Computed values

According to r2SCAN meta-GGA, double perovskite NaLa2TaO6 ((001) in-plane biaxial strain of -1%) has a volume of 13.7 Å³ per atom. At the HSE06 hybrid DFT level, neptunium tribromide (P63/m, no. 176) shows a magnetic moment of 1.00 μB per atom. According to DSH, C6H3Cl2NO2 (P21/m, no. 11) (at 2 gigapascals) has a calculated band gap of 4.38 eV. According to PET-OMAD-S (machine-learned potential), In2YAl2N5 (I-4m2, no. 119) has a formation energy of -0.80 eV per atom. According to r2SCAN meta-GGA, WRu3O8 (C2/m) (at 5 GPa) has a density of states within about 0.4 eV of the Fermi level of 0.522 states/eV per atom. According to optB88-vdW, strontium zinc oxide (P4/mmm, no. 123) has a bulk modulus of 104 GPa. At the r2SCAN meta-GGA level, Sn3SSeTe (C2, no. 5) shows a volume of 28.6 Å³ per atom. At the DD-PBE0 level, Sr2MgH6 (P-3m1, no. 164) (+2% strain along [11-20], no Poisson relaxation) shows a calculated band gap of 4.02 eV. At the optPBE-vdW level, C4H4BI3N2 (P-1, no. 2) (remark: doubtful: it includes the strain energy of another functional's geometry) shows a formation energy of -0.17 eV per atom. At the BEEF-vdW level, WMn2GaB4 (Pmmm, no. 47) shows a magnetic moment of 0.35 μB per atom. According to DFT-LDA, BaTa3O8 (C2/m, no. 12) (with the lattice vectors of BaV3O8) has a density of states within about 0.4 eV of the Fermi level of 0.290 states/eV per atom. According to PET-OMat-S (machine-learned potential), Hf5Al3 (I4/mcm, no. 140) has a volume of 20.0 Å³ per atom.